First-principles data

RPBE run on WTa (Cmmm, No. 65) (remark: doubtful: it includes the strain energy of another functional's geometry) finished: formation energy = -0.04 eV atom⁻¹
DFT-PBE run on rock-salt ZrN (Fm-3m), (001) surface, 6.9 Å film finished: electronic density of states near the Fermi level (within about 0.2 eV) = 0.332 states/eV per atom
DFT-PBE run on NbTa3N4O4 (Cm, No. 8) finished: static dielectric constant κ = 47.5
DFT-r2SCAN run on NbSi2, (0001) film, about 9 Å thick, with Ti for the outermost Nb finished: workfunction = 3.86 eV